DFT results

| Compound | Symmetry | Case | Functional | Remark | Result |
|---|---|---|---|---|---|
| Ni7V | Fm-3m | neutral vanadium-on-nickel antisite (next to 12 Ni), 32-site supercell | DFT-PBEsol | - | D(E) averaged from about 0.4 eV below to about 0.4 eV above EF 1.268 states/eV per atom; spin polarization near the Fermi level -9.70 %; total magnetic moment per cell 2.487 μ_B; maximum site-projected spin moment 0.404 μ_B |
| Hf2TiSSe5 | P3m1 | Cl substituting for S, 1 in 4 | rVV10 | - | D(E) averaged from about 0.4 eV below to about 0.4 eV above EF 0.331 states/eV per atom |
| yuanjiangite (SnAu) | - | Cd_Au, 1 out of 16 | DFT-HSE06 | doubtful | D(E) averaged from about 0.4 eV below to about 0.4 eV above EF 0.294 states/eV per atom |
| CuNiSr2Sb2 | P-6m2 | Co_Ni, 1 out of 4 | DFT-PBEsol | doubtful | D(E) averaged from about 0.4 eV below to about 0.4 eV above EF 0.471 states/eV per atom |
| HfZrCS | P-3m1 | neutral C vacancy (next to 6 Hf), 32-atom cell | DFT-r2SCAN | - | D(E) averaged from about 0.4 eV below to about 0.4 eV above EF 0.318 states/eV per atom |
| ordered Hf0.75Ti0.25Al2 | R3m | Nb_Hf (next to 12 Al, 1 Hf and 3 Ti), 1 out of 12 | DFT-PBEsol | - | D(E) averaged from about 0.4 eV below to about 0.4 eV above EF 0.445 states/eV per atom |
| Ni3La2P4 | P-4m2 | Co_Ni (site 3 of 3), 1 out of 12 | r2SCAN+rVV10 | - | D(E) averaged from about 0.4 eV below to about 0.4 eV above EF 0.426 states/eV per atom |
| Y8SnSb3Te4 | R-3m | neutral Te-on-Sb antisite, 32-atom cell | DFT-PBEsol | - | D(E) averaged from about 0.4 eV below to about 0.4 eV above EF 0.379 states/eV per atom |